Simulation summary

crystal & symmetry & system & method & IP [eV] \\
\hline
(11$\bar{2}$0) rhombohedral ordered PbS$_{0.5}$Se$_{0.5}$ surface & R$\bar{3}$m, #166 & slab thickness = 10.6 Å & revPBE & 4.21 \\
monoclinic SbBr$_3$ (antimony tribromide) & C2/m, #12 & 2D slab, 2 monolayers & PBE+D3(BJ) & 6.59 \\